DFT results

- Mg2Y3CrS8 (R-3m), arsenic atom occupying a sulfur lattice site (next to 1 Mg and 3 Y), 1 of 16 replaced: r²SCAN+rVV10 maximum local spin moment 2.961 μ_B
- CsRbHgSn (Amm2), neutral Cs vacancy, 32-atom cell: r²SCAN50 maximum local spin moment 0.254 μ_B
- ReCl2Br2 (Immm): r²SCAN maximum local spin moment 1.496 μ_B
- In2Al5P4As3 (R3m), neutral As vacancy (site 3 of 3), 42-atom cell: r²SCAN maximum local spin moment 0.119 μ_B
- PtPd2Ni5 (Pmm2), neutral vacant nickel site (site 5 of 5), calculated in a cell of 32 atoms: r²SCAN maximum local spin moment 0.995 μ_B
- VSnPtSe6 (Cm), two-dimensional crystal, 1-layer: rVV10 maximum local spin moment 1.179 μ_B
- ordered CsFeI0.5Br2.5 (Cm): SCAN+rVV10 maximum local spin moment 3.434 μ_B
- MnAlF5 (Cmcm): r²SCAN+rVV10 maximum local spin moment 4.361 μ_B [expt.: MnAlF5 (phase not stated): ordered moment = 4.05 μB (for Mn, 1.2 K)]
- AgCuF3 (Pnma), (100) surface, 11.1 Å film: HSE06 maximum local spin moment 0.851 μ_B
- Mo3ReS7Te (Pm): HSE12s maximum local spin moment 0.612 μ_B
- Fr2NaFeCl6 (Fm-3m): MS1 maximum local spin moment 4.039 μ_B
- Eu2PI (R-3m), (11-20) slab, 4.3 Å thick film: HISS maximum local spin moment 6.920 μ_B
- KPrTe2 (R-3m), (11-20) slab, 4.6 Å thick film: HSE06+SOC maximum local spin moment 1.873 μ_B, largest absolute orbital contribution to an atom's magnetic moment 1.410 μ_B
- Na2Li2NpO5 (Cm), (010) slab, 6.7 Å thick film: PBEsol+U maximum local spin moment 1.042 μ_B
- hexagonal gadolinia, (0001) slab, 17.5 Å thick film: r²SCAN maximum local spin moment 6.752 μ_B
- GdCuO3 (Pnma), (100) slab, 12.5 Å thick film: r²SCAN maximum local spin moment 6.932 μ_B